Relaxed structures from a DFT study of Te on P's site next to Zn on Ga's site in GaP (F-43m)

They can include metastable forms and reference structures, such as a clean host or a free molecule. Learned potentials proposed many of the starting structures, and made any amorphous part.

A periodic cell (Ga127P127TeZn), relaxed in HSE06:
256
Lattice="-10.9302 10.9302 10.9302 10.9302 -10.9302 10.9302 10.9302 10.9302 -10.9302" pbc="T T T"
Ga 10.794 8.055 -8.055
P 12.304 6.791 -6.791
P 9.525 9.575 -6.802
Ga 10.924 5.434 -5.434
Ga 8.172 8.196 -5.442
P 6.831 4.099 -4.099
P 12.3 4.083 -4.083
P 4.098 6.835 -4.1
P 9.56 6.829 -4.094
P 6.817 9.568 -4.086
Ga 5.461 2.735 -2.735
Ga 10.929 2.722 -2.722
Ga 16.399 2.73 -2.73
Ga 8.194 5.463 -2.728
Ga 13.663 5.463 -2.728
Ga 5.457 8.198 -2.726
Ga 10.926 8.194 -2.728
Ga 2.73 10.929 -2.731
Ga 8.198 10.93 -2.732
Ga 5.467 13.659 -2.736
P 6.83 1.368 -1.368
P 12.299 1.362 -1.362
P 17.766 1.368 -1.368
P 4.107 4.11 -1.368
P 9.564 4.098 -1.365
P 15.03 4.099 -1.366
P 1.365 6.83 -1.367
P 6.834 6.837 -1.365
P 12.296 6.831 -1.365
P 4.094 9.565 -1.362
P 9.564 9.566 -1.366
P 1.365 12.296 -1.366
P 6.832 12.295 -1.366
P 4.101 15.024 -1.37
Ga 5.475 -0.003 0.003
Ga 10.931 -0.001 0.001
Ga 16.399 0.005 -0.005
Ga 2.719 2.745 -0.024
Ga 8.198 2.733 0
Ga 13.664 2.733 0.001
Ga 5.468 5.473 -0.002
Ga 10.93 5.465 0.002
Ga 2.729 8.195 0
Ga 8.199 8.201 0.001
Ga 0.001 10.929 0.001
Ga 5.465 10.929 0
Ga 2.736 13.658 -0.004
Ga 0.003 16.386 0.003
Te 1.351 -1.351 1.351
P 6.84 -1.365 1.365
P 12.298 -1.364 1.365
P 17.759 -1.365 1.365
P 4.128 1.405 1.355
P 9.564 1.366 1.365
P 15.03 1.367 1.365
P 1.365 4.102 1.365
P 6.844 4.113 1.362
P 12.297 4.099 1.366
P -1.367 6.83 1.365
P 4.098 6.832 1.366
P 9.568 6.837 1.365
P 1.365 9.563 1.365
P 6.831 9.565 1.367
P -1.366 12.296 1.365
P 4.099 12.295 1.366
P 1.366 15.02 1.365
Ga 5.482 -2.73 2.73
Ga 10.932 -2.728 2.728
Ga 16.395 -2.73 2.73
Ga 8.203 0.004 2.736
Ga 13.665 0 2.729
Ga 19.115 0.024 2.719
Ga -0.024 2.745 2.719
Ga 10.931 2.732 2.73
Ga 16.393 2.736 2.733
Ga 5.488 2.758 2.735
Ga 2.73 5.465 2.73
Ga 8.205 5.473 2.732
Ga 13.661 5.467 2.733
Ga 0 8.195 2.729
Ga 5.463 8.198 2.73
Ga 10.93 8.201 2.735
Ga -2.731 10.929 2.73
Ga 2.728 10.929 2.728
Ga 8.197 10.929 2.734
Ga -0.004 13.658 2.736
Ga 5.467 13.658 2.733
Ga 2.73 16.378 2.73
Ga 2.875 0.137 2.875
P 6.835 -4.101 4.101
P 12.297 -4.091 4.091
P 17.756 -4.1 4.1
P 4.139 -1.373 4.139
P 9.565 -1.366 4.099
P 15.029 -1.366 4.098
P 1.355 1.405 4.128
P 6.836 1.37 4.101
P 12.296 1.362 4.094
P 17.75 1.368 4.107
P -1.368 4.11 4.107
P 4.1 4.104 4.1
P 9.565 4.097 4.093
P 15.026 4.1 4.098
P -4.1 6.835 4.098
P 1.366 6.832 4.098
P 6.831 6.832 4.095
P 12.296 6.833 4.098
P -1.362 9.565 4.094
P 4.091 9.563 4.091
P 9.563 9.565 4.1
P 1.366 12.295 4.099
P 6.831 12.296 4.099
P -1.37 15.024 4.101
P 4.101 15.026 4.101
Ga 5.467 -5.467 5.467
Ga 10.932 -5.454 5.454
Ga 16.391 -5.466 5.466
Ga 2.73 -2.73 5.482
Ga 8.203 -2.733 5.467
Ga 13.663 -2.73 5.463
Ga 0.003 -0.003 5.475
Ga 5.496 0.006 5.496
Ga 10.932 0 5.465
Ga 16.388 0.002 5.468
Ga -2.735 2.735 5.461
Ga 8.202 2.736 5.467
Ga 13.663 2.726 5.457
Ga 2.735 2.758 5.488
Ga -0.002 5.473 5.468
Ga 5.466 5.469 5.466
Ga 10.928 5.463 5.457
Ga -2.726 8.198 5.457
Ga 2.731 8.198 5.463
Ga 8.194 8.198 5.463
Ga 0 10.929 5.465
Ga 5.454 10.929 5.454
Ga -2.736 13.659 5.467
Ga 2.733 13.658 5.467
P 6.832 -6.832 6.832
P 12.299 -6.81 6.81
P 4.101 -4.101 6.835
P 9.564 -4.099 6.831
P 1.366 -1.365 6.84
P 6.848 -1.369 6.848
P 12.296 -1.367 6.831
P -1.368 1.368 6.83
P 4.101 1.37 6.836
P 9.565 1.366 6.832
P 15.024 1.365 6.834
P -4.099 4.099 6.831
P 1.362 4.113 6.844
P 6.831 4.099 6.831
P 12.292 4.086 6.817
P -1.365 6.837 6.834
P 4.095 6.832 6.831
P 9.563 6.823 6.82
P -4.086 9.568 6.817
P 1.367 9.565 6.831
P 6.81 9.562 6.81
P -1.366 12.295 6.832
P 4.099 12.296 6.831
Ga 10.95 -8.18 8.18
Ga 8.201 -5.468 8.201
Ga 13.663 -5.463 8.194
Ga 5.467 -2.733 8.203
Ga 10.931 -2.734 8.197
Ga 2.736 0.004 8.203
Ga 8.208 0.001 8.208
Ga 0 2.733 8.198
Ga 5.467 2.736 8.202
Ga 10.93 2.732 8.198
Ga 13.665 5.442 8.172
Ga -2.728 5.463 8.194
Ga 2.732 5.473 8.205
Ga 8.195 5.469 8.195
Ga -5.442 8.196 8.172
Ga 0.001 8.201 8.199
Ga 5.463 8.198 8.194
Ga 10.906 8.212 8.185
Ga -2.732 10.93 8.198
Ga 2.734 10.929 8.197
Ga 8.18 10.911 8.18
P 12.312 -9.527 9.527
P 12.285 6.802 9.525
P 9.527 9.548 9.527
P -6.802 9.575 9.525
P 9.562 -6.836 9.562
P 6.831 -4.099 9.564
P 4.099 -1.366 9.565
P 9.568 -1.368 9.568
P 1.365 1.366 9.564
P 6.832 1.366 9.565
P -1.365 4.098 9.564
P 4.094 4.097 9.565
P 9.562 4.1 9.562
P -4.094 6.829 9.56
P 1.366 6.837 9.568
P 6.82 6.823 9.563
P -1.366 9.566 9.564
P 4.1 9.565 9.563
Zn 10.747 -10.747 10.747
Ga -8.055 8.055 10.793
Ga 8.18 -8.18 10.95
Ga 5.454 -5.454 10.932
Ga 10.925 -5.468 10.925
Ga 2.728 -2.728 10.932
Ga 8.197 -2.734 10.931
Ga 0.001 -0.001 10.931
Ga 5.465 0 10.932
Ga -2.722 2.722 10.929
Ga 2.73 2.732 10.931
Ga 8.198 2.732 10.93
Ga -5.434 5.434 10.924
Ga 0.002 5.465 10.93
Ga 5.457 5.463 10.928
Ga -2.727 8.194 10.926
Ga 2.735 8.201 10.93
Ga 8.185 8.212 10.906
P 9.527 -9.527 12.312
P 6.81 -6.81 12.299
P 4.091 -4.091 12.297
P 1.365 -1.364 12.298
P 6.831 -1.367 12.296
P -1.362 1.362 12.299
P 4.094 1.362 12.296
P -4.082 4.083 12.299
P 1.366 4.099 12.297
P 6.817 4.086 12.292
P -6.791 6.791 12.304
P -1.365 6.831 12.296
P 4.098 6.833 12.296
P 9.525 6.802 12.285
Ga 8.194 -5.463 13.663
Ga 5.463 -2.73 13.663
Ga 2.729 0 13.665
Ga 0.001 2.733 13.664
Ga 5.457 2.726 13.663
Ga 8.172 5.442 13.665
Ga -2.728 5.463 13.663
Ga 2.733 5.467 13.661
P 4.098 -1.366 15.029
P 1.365 1.367 15.03
P 6.834 1.365 15.024
P -1.366 4.099 15.03
P 4.098 4.1 15.026
Ga 5.466 -5.466 16.391
Ga 2.73 -2.73 16.395
Ga -0.005 0.005 16.399
Ga 5.468 0.002 16.388
Ga -2.729 2.73 16.399
Ga 2.733 2.736 16.393
P 4.1 -4.1 17.756
P 1.365 -1.365 17.759
P -1.368 1.368 17.766
P 4.107 1.368 17.75
Ga 2.719 0.024 19.115

A periodic cell (Ga127P127TeZn), relaxed in DD-r2SCAN (10.7% exact exchange):
256
Lattice="-10.8878 10.8878 10.8878 10.8878 -10.8878 10.8878 10.8878 10.8878 -10.8878" pbc="T T T"
Ga 10.751 8.024 -8.024
P 12.255 6.765 -6.765
P 9.487 9.538 -6.775
Ga 10.881 5.413 -5.413
Ga 8.139 8.164 -5.42
P 6.804 4.083 -4.083
P 12.251 4.067 -4.066
P 4.082 6.808 -4.083
P 9.522 6.802 -4.078
P 6.79 9.531 -4.07
Ga 5.439 2.724 -2.724
Ga 10.886 2.712 -2.711
Ga 16.334 2.719 -2.719
Ga 8.162 5.442 -2.717
Ga 13.61 5.442 -2.717
Ga 5.435 8.166 -2.715
Ga 10.884 8.162 -2.717
Ga 2.719 10.887 -2.721
Ga 8.165 10.888 -2.721
Ga 5.446 13.605 -2.725
P 6.803 1.363 -1.363
P 12.25 1.356 -1.356
P 17.696 1.363 -1.363
P 4.09 4.093 -1.362
P 9.526 4.082 -1.359
P 14.971 4.083 -1.36
P 6.806 6.81 -1.36
P 12.248 6.805 -1.36
P 4.077 9.528 -1.357
P 9.526 9.528 -1.36
P 1.359 12.249 -1.361
P 6.805 12.248 -1.361
P 4.085 14.966 -1.365
Ga 5.453 -0.003 0.003
Ga 10.888 -0.001 0.002
Ga 16.334 0.005 -0.005
Ga 2.707 2.733 -0.024
Ga 8.166 2.722 0
Ga 13.611 2.722 0.001
Ga 10.887 5.444 0.002
Ga 5.446 5.451 -0.002
Ga 2.718 8.164 0
Ga 8.166 8.169 0.001
Ga 0.001 10.887 0.002
Ga 5.444 10.886 0
Ga 2.725 13.605 -0.003
Ga 0.002 16.322 0.003
Te 1.344 -1.344 1.345
P 6.813 -1.36 1.36
P 12.249 -1.359 1.36
P 17.69 -1.359 1.359
P 4.112 1.4 1.35
P 9.527 1.361 1.36
P 14.971 1.362 1.36
P 1.359 4.085 1.359
P 6.817 4.098 1.357
P 12.249 4.083 1.361
P 4.081 6.805 1.361
P 9.53 6.81 1.36
P 1.359 9.526 1.36
P 6.804 9.527 1.362
P -1.361 12.249 1.36
P 4.083 12.248 1.361
P 1.36 14.962 1.36
Ga 5.46 -2.72 2.72
Ga 10.889 -2.718 2.718
Ga 16.331 -2.719 2.719
Ga 8.17 0.004 2.726
Ga 13.611 0 2.719
Ga 19.042 0.024 2.707
Ga -0.024 2.733 2.707
Ga 5.467 2.748 2.724
Ga 10.888 2.721 2.719
Ga 16.329 2.726 2.722
Ga 2.718 5.444 2.719
Ga 13.607 5.446 2.722
Ga 8.172 5.452 2.722
Ga -0.001 8.164 2.719
Ga 5.441 8.166 2.72
Ga 10.887 8.169 2.724
Ga -2.722 10.887 2.719
Ga 2.717 10.886 2.718
Ga 8.165 10.887 2.724
Ga -0.004 13.605 2.726
Ga 5.446 13.605 2.723
Ga 2.719 16.315 2.72
Ga 2.863 0.137 2.864
P 6.808 -4.085 4.085
P 12.249 -4.075 4.075
P 17.687 -4.084 4.085
P 4.123 -1.368 4.123
P 9.527 -1.361 4.083
P 14.97 -1.36 4.082
P 1.349 1.4 4.112
P 6.809 1.365 4.086
P 12.247 1.357 4.078
P 17.682 1.362 4.091
P -1.363 4.093 4.091
P 4.084 4.088 4.085
P 9.527 4.081 4.078
P 14.967 4.084 4.082
P -4.084 6.808 4.082
P 1.36 6.805 4.082
P 6.804 6.806 4.08
P 12.248 6.806 4.083
P -1.357 9.528 4.078
P 4.074 9.526 4.075
P 9.525 9.528 4.084
P 1.36 12.248 4.083
P 6.804 12.248 4.084
P -1.366 14.966 4.086
P 4.084 14.967 4.085
Ga 5.446 -5.446 5.446
Ga 10.889 -5.433 5.433
Ga 16.327 -5.445 5.445
Ga 8.17 -2.722 5.446
Ga 13.609 -2.72 5.442
Ga 10.889 0 5.444
Ga 16.324 0.002 5.446
Ga -2.725 2.724 5.44
Ga 8.17 2.726 5.446
Ga 13.609 2.715 5.436
Ga 5.444 5.448 5.445
Ga 10.885 5.442 5.437
Ga -0.003 5.451 5.446
Ga -2.716 8.166 5.436
Ga 2.719 8.166 5.442
Ga 8.162 8.166 5.442
Ga -0.001 10.886 5.444
Ga 5.432 10.886 5.433
Ga -2.726 13.605 5.446
Ga 2.722 13.605 5.446
Ga 2.719 -2.72 5.461
Ga 0.002 -0.003 5.454
Ga 5.474 0.006 5.475
Ga 2.723 2.748 5.467
P 6.805 -6.805 6.806
P 12.25 -6.784 6.785
P 4.084 -4.085 6.808
P 9.527 -4.083 6.805
P 1.36 -1.36 6.814
P 6.821 -1.364 6.821
P 12.248 -1.361 6.805
P -1.363 1.363 6.804
P 4.085 1.365 6.81
P 9.528 1.361 6.806
P 14.965 1.36 6.807
P -4.084 4.083 6.805
P 1.356 4.098 6.818
P 6.804 4.083 6.805
P 12.244 4.07 6.79
P -1.361 6.81 6.807
P 4.079 6.806 6.804
P 9.525 6.797 6.795
P -4.071 9.531 6.79
P 1.361 9.527 6.805
P 6.784 9.525 6.785
P -1.361 12.248 6.806
P 4.083 12.248 6.805
Ga 10.906 -8.148 8.149
Ga 13.611 5.421 8.14
Ga -5.421 8.164 8.14
Ga 8.148 10.869 8.149
Ga 8.168 -5.447 8.169
Ga 13.609 -5.442 8.162
Ga 5.446 -2.722 8.171
Ga 10.888 -2.724 8.166
Ga 2.725 0.004 8.171
Ga 8.176 0.001 8.176
Ga -0.001 2.722 8.167
Ga 5.446 2.726 8.17
Ga 10.887 2.721 8.166
Ga -2.718 5.442 8.162
Ga 8.163 5.448 8.164
Ga 2.721 5.452 8.173
Ga 0 8.169 8.167
Ga 5.441 8.166 8.162
Ga 10.863 8.181 8.155
Ga -2.722 10.888 8.166
Ga 2.723 10.887 8.166
P 12.26 -9.492 9.492
P 9.524 -6.809 9.525
P 6.804 -4.083 9.528
P 12.247 -4.084 9.526
P 4.083 -1.361 9.528
P 9.531 -1.363 9.532
P 1.359 1.361 9.527
P 6.805 1.361 9.528
P -1.36 4.082 9.527
P 4.077 4.081 9.528
P 9.524 4.084 9.525
P -4.079 6.802 9.523
P 1.36 6.81 9.531
P 6.794 6.797 9.526
P 12.237 6.776 9.488
P -6.776 9.538 9.488
P -1.361 9.528 9.527
P 4.084 9.528 9.526
P 9.491 9.515 9.492
Zn 10.703 -10.704 10.704
Ga -8.024 8.024 10.752
Ga 8.148 -8.148 10.907
Ga 5.432 -5.433 10.89
Ga 10.882 -5.447 10.883
Ga 2.717 -2.718 10.89
Ga 8.165 -2.724 10.889
Ga 0.001 -0.001 10.889
Ga 5.444 0 10.89
Ga -2.712 2.712 10.887
Ga 2.719 2.721 10.889
Ga 8.165 2.721 10.888
Ga -5.414 5.413 10.882
Ga 0.001 5.444 10.888
Ga 5.436 5.442 10.886
Ga -2.718 8.162 10.884
Ga 2.724 8.169 10.888
Ga 8.154 8.181 10.864
P 4.074 -4.075 12.25
P 9.525 -4.084 12.248
P 6.804 -1.361 12.249
P 4.077 1.357 12.248
P 1.36 4.083 12.249
P 6.79 4.07 12.245
P -1.36 6.805 12.249
P 4.082 6.806 12.248
P 9.487 6.776 12.238
P 9.491 -9.492 12.261
P 6.784 -6.784 12.251
P 1.359 -1.359 12.25
P -1.357 1.356 12.251
P -4.067 4.067 12.252
P -6.765 6.765 12.256
Ga 8.162 -5.442 13.61
Ga 5.441 -2.72 13.61
Ga 2.718 0 13.612
Ga 0 2.722 13.612
Ga 5.435 2.715 13.61
Ga -2.717 5.442 13.61
Ga 2.721 5.446 13.608
Ga 8.139 5.421 13.612
P 4.081 -1.36 14.971
P 1.359 1.362 14.972
P 6.806 1.36 14.966
P -1.361 4.083 14.972
P 4.082 4.084 14.968
Ga 5.444 -5.445 16.328
Ga 2.718 -2.719 16.332
Ga -0.006 0.005 16.335
Ga 5.446 0.002 16.325
Ga -2.72 2.719 16.335
Ga 2.721 2.726 16.33
P 4.084 -4.084 17.688
P 1.359 -1.359 17.691
P -1.364 1.363 17.697
P 4.09 1.362 17.682
Ga 2.707 0.024 19.043

A periodic cell (Ga127P127TeZn), relaxed in r2SCAN:
256
Lattice="-10.9039 10.9039 10.9039 10.9039 -10.9039 10.9039 10.9039 10.9039 -10.9039" pbc="T T T"
Ga 10.766 8.036 -8.035
P 12.273 6.775 -6.774
P 9.5 9.552 -6.785
Ga 10.896 5.421 -5.421
Ga 8.151 8.176 -5.428
P 6.813 4.089 -4.089
P 12.268 4.073 -4.072
P 4.087 6.818 -4.089
P 9.535 6.812 -4.084
P 6.799 9.545 -4.076
Ga 5.447 2.728 -2.728
Ga 10.901 2.716 -2.715
Ga 16.358 2.723 -2.723
Ga 8.173 5.45 -2.721
Ga 13.629 5.45 -2.72
Ga 5.443 8.178 -2.718
Ga 10.899 8.174 -2.721
Ga 8.177 10.904 -2.725
Ga 5.453 13.625 -2.729
P 6.813 1.365 -1.364
P 12.268 1.358 -1.358
P 17.722 1.365 -1.365
P 4.095 4.099 -1.364
P 9.54 4.088 -1.361
P 14.992 4.089 -1.362
P 6.815 6.82 -1.362
P 12.265 6.815 -1.361
P 4.083 9.542 -1.358
P 9.54 9.542 -1.362
P 1.36 12.267 -1.362
P 6.815 12.265 -1.362
P 4.09 14.988 -1.367
Ga 5.46 -0.003 0.003
Ga 10.904 -0.001 0.002
Ga 16.358 0.005 -0.005
Ga 2.709 2.737 -0.024
Ga 8.177 2.726 0
Ga 13.63 2.726 0.002
Ga 5.453 5.459 -0.002
Ga 10.903 5.452 0.002
Ga 2.721 8.176 0
Ga 8.178 8.181 0.001
Ga 0 10.903 0.002
Ga 5.451 10.902 0
Ga 2.728 13.625 -0.003
Ga 0.002 16.347 0.003
Te 1.342 -1.343 1.344
P 6.822 -1.362 1.363
P 12.267 -1.361 1.362
P 17.716 -1.361 1.361
P 4.117 1.402 1.352
P 9.54 1.363 1.362
P 14.993 1.364 1.363
P 1.36 4.091 1.361
P 6.827 4.104 1.359
P 12.266 4.089 1.363
P 4.087 6.815 1.363
P 9.544 6.82 1.363
P 1.36 9.54 1.362
P 6.813 9.541 1.364
P -1.364 12.267 1.362
P 4.088 12.266 1.363
P 1.361 14.984 1.363
Ga 5.468 -2.724 2.724
Ga 10.904 -2.722 2.722
Ga 16.355 -2.723 2.723
Ga 8.182 0.004 2.73
Ga 13.631 0 2.723
Ga 19.07 0.024 2.711
Ga -0.025 2.736 2.711
Ga 10.904 2.725 2.724
Ga 16.353 2.73 2.726
Ga 5.474 2.752 2.728
Ga 2.722 5.452 2.723
Ga 8.184 5.46 2.726
Ga 13.627 5.454 2.727
Ga -0.001 8.176 2.723
Ga 5.449 8.178 2.724
Ga 10.903 8.181 2.729
Ga 2.72 10.902 2.722
Ga 8.176 10.903 2.728
Ga -0.005 13.625 2.73
Ga 5.453 13.625 2.727
Ga 2.722 16.339 2.724
Ga 2.867 0.137 2.869
P 6.817 -4.091 4.091
P 12.266 -4.081 4.082
P 17.712 -4.09 4.091
P 4.128 -1.37 4.13
P 9.541 -1.363 4.09
P 14.991 -1.362 4.088
P 1.351 1.402 4.119
P 6.819 1.367 4.092
P 12.265 1.359 4.084
P 17.708 1.364 4.097
P -1.365 4.099 4.097
P 4.089 4.094 4.091
P 9.541 4.087 4.084
P 14.988 4.09 4.089
P -4.091 6.818 4.089
P 1.361 6.815 4.088
P 6.813 6.816 4.086
P 12.265 6.816 4.089
P -1.36 9.542 4.084
P 4.08 9.54 4.082
P 9.539 9.542 4.091
P 1.361 12.266 4.09
P 6.813 12.266 4.09
P -1.368 14.988 4.092
P 4.09 14.989 4.091
Ga 10.904 -5.441 5.441
Ga -2.73 2.728 5.448
Ga 13.628 2.719 5.444
Ga 10.9 5.45 5.446
Ga -2.72 8.178 5.444
Ga 5.44 10.902 5.441
Ga 5.453 -5.454 5.455
Ga 16.35 -5.453 5.453
Ga 2.722 -2.724 5.47
Ga 8.182 -2.726 5.455
Ga 13.629 -2.724 5.45
Ga 0.002 -0.003 5.462
Ga 5.482 0.006 5.483
Ga 10.904 0 5.453
Ga 16.348 0.002 5.454
Ga 8.181 2.73 5.455
Ga 2.727 2.752 5.476
Ga -0.004 5.459 5.454
Ga 5.452 5.456 5.453
Ga 2.723 8.178 5.45
Ga 8.173 8.178 5.45
Ga -0.001 10.902 5.453
Ga -2.731 13.625 5.455
Ga 2.725 13.625 5.455
P 6.814 -6.815 6.816
P 12.267 -6.795 6.795
P 4.09 -4.091 6.819
P 9.54 -4.089 6.815
P 1.361 -1.362 6.824
P 6.83 -1.366 6.832
P 12.265 -1.363 6.815
P -1.366 1.365 6.814
P 4.09 1.367 6.82
P 9.541 1.363 6.816
P 14.987 1.362 6.817
P -4.09 4.089 6.815
P 1.358 4.104 6.828
P 6.813 4.089 6.815
P 12.262 4.076 6.801
P -1.363 6.82 6.817
P 4.084 6.816 6.815
P 9.538 6.808 6.805
P -4.077 9.545 6.801
P 1.362 9.541 6.815
P 6.793 9.539 6.795
P -1.364 12.266 6.816
P 4.088 12.266 6.815
Ga 10.921 -8.161 8.161
Ga 8.18 -5.455 8.181
Ga 13.629 -5.45 8.175
Ga 5.453 -2.726 8.183
Ga 10.904 -2.727 8.178
Ga 2.728 0.004 8.183
Ga 8.187 0.001 8.189
Ga 13.626 -0.001 8.179
Ga -0.001 2.726 8.179
Ga 5.453 2.73 8.183
Ga 10.903 2.725 8.178
Ga -2.723 5.45 8.175
Ga 13.631 5.429 8.152
Ga 2.725 5.46 8.185
Ga 8.174 5.456 8.176
Ga -5.43 8.176 8.153
Ga 0 8.181 8.179
Ga 5.449 8.178 8.175
Ga 10.879 8.193 8.168
Ga -2.727 10.904 8.178
Ga 2.726 10.903 8.178
Ga 8.159 10.885 8.161
P 12.275 -9.508 9.509
P 9.537 -6.819 9.539
P 6.813 -4.089 9.542
P 12.265 -4.09 9.54
P 4.088 -1.363 9.543
P 9.544 -1.365 9.546
P 1.36 1.363 9.542
P 6.815 1.363 9.543
P -1.363 4.088 9.541
P 4.083 4.087 9.542
P 9.538 4.09 9.539
P -4.085 6.812 9.537
P 1.361 6.82 9.546
P 6.804 6.808 9.54
P 12.254 6.785 9.502
P -1.364 9.542 9.541
P 4.089 9.542 9.54
P 9.507 9.532 9.508
P -6.787 9.552 9.502
Zn 10.717 -10.718 10.719
Ga -8.037 8.035 10.768
Ga 8.159 -8.161 10.923
Ga 10.897 -5.455 10.899
Ga 5.44 -5.441 10.906
Ga 2.72 -2.722 10.906
Ga 8.176 -2.727 10.905
Ga 0 -0.001 10.905
Ga 5.451 0 10.906
Ga -2.717 2.716 10.903
Ga 2.722 2.725 10.905
Ga 8.177 2.725 10.904
Ga -5.422 5.421 10.898
Ga 5.444 5.45 10.902
Ga 0 5.452 10.904
Ga -2.722 8.174 10.901
Ga 2.727 8.181 10.904
Ga 8.166 8.193 10.88
P 9.507 -9.508 12.277
P 6.793 -6.795 12.269
P 4.08 -4.081 12.268
P 9.539 -4.09 12.266
P 1.36 -1.361 12.268
P 6.813 -1.363 12.267
P -1.36 1.358 12.269
P 4.083 1.359 12.267
P -4.074 4.073 12.27
P 1.361 4.089 12.268
P 6.799 4.076 12.263
P -6.776 6.774 12.274
P -1.363 6.815 12.267
P 4.088 6.816 12.267
P 9.5 6.785 12.256
Ga 8.173 -5.45 13.63
Ga 5.449 -2.724 13.63
Ga 2.721 0 13.633
Ga 8.178 -0.001 13.628
Ga 0 2.726 13.632
Ga 5.443 2.719 13.63
Ga -2.722 5.45 13.631
Ga 8.151 5.429 13.632
Ga 2.725 5.454 13.628
P 4.087 -1.362 14.993
P 1.361 1.364 14.995
P 6.815 1.362 14.988
P -1.364 4.089 14.994
P 4.087 4.09 14.99
Ga 5.453 0.002 16.349
Ga 5.452 -5.453 16.352
Ga 2.722 -2.723 16.357
Ga -0.006 0.005 16.36
Ga -2.724 2.723 16.359
Ga 2.725 2.73 16.354
P 4.089 -4.09 17.714
P 1.36 -1.361 17.717
P -1.366 1.365 17.724
P 4.095 1.364 17.709
Ga 2.709 0.024 19.072
